First-principles data

anatase TiO2 with 1 Hf for Ti in 8 formula units, stress-free, space group P-42m, the ideal anatase cell's axes a ≤ b by PBEsol on r2SCAN+rVV10 geometries (remark: not checked against measurements) -> mean Born effective charge of O along a -3.19 e, mean Born effective charge of O along b -3.19 e, mean Born effective charge of O along c -2.79 e